First-principles data

Compound & Symmetry & Case & Theory & Result \\
\hline
MgZn3O4 & Amm2 & - & MACE-MPA-0 (machine-learned potential) & volume per atom 12.9 Å³/atom \\
HfTiS2Se2 & P-3m1 & Br substituting for S, 12.5% Br & PBE+D3(BJ) & density of states within about 0.4 eV of the Fermi energy 0.329 states/eV per atom \\